Calculated properties

alpha-GaN, Fe_i, charge +2, spin 2, about Cs symmetry, nucleus: Ga with 4 N at 1.85 to 2.07 Å and 1 Fe at 2.40 Å, 2.4 Å from the atom with the most spin, mean of 2 alike by PBEsol on HSE06 geometries (remark: the isotropic part lacks core polarization) → isotropic hf interaction constant a of ⁶⁹Ga -16.5 MHz, axial hyperfine coupling constant b of ⁶⁹Ga (with A∥ = a + 2b) 1.02 MHz
beta-Ga2O3 (C2/m, No. 12), V_Ga–F_O pair, charge -1, spin 1/2, on the Ga site with 4 O at a mean 1.84 Å and the O site with 3 Ga at a mean 1.91 Å, about Cs symmetry, nucleus: Ga with 6 O at 1.91 to 2.09 Å, 1.97 Å from the atom with the most spin, mean of 2 alike by HSE06 (remark: the isotropic part lacks core polarization) → isotropic hf interaction constant a of ⁶⁹Ga -85.7 MHz, axial hyperfine coupling constant b of ⁶⁹Ga (with A∥ = a + 2b) -0.70 MHz